Q: What does GFN1-xTB (tight binding) give for zinc-blende SiGe ((110)-plane biaxial strain: +1.2%)?
A: The minimum optical phonon frequency ω_min at the Γ point (imaginary modes negative) is 316.6 cm⁻¹.

Task: estimate the r²SCAN+D3(BJ)-ATM result for orthorhombic Cd2 S4 Th1 (space group Cmmm).
Answer: hole effective mass mh* harmonically averaged over directions 0.504 m_e